First-principles data

At the optB88-vdW//rev-vdW-DF2 level, the elementary step CH₃OH* → CH₂OH* + H* on EtCp-covered Ru(0001) (1.3 EtCp nm⁻²) (cell cross-section 1.59 nm^2) (remark: not checked against measurements) shows an energy of reaction with all species adsorbed separately of -0.07 eV.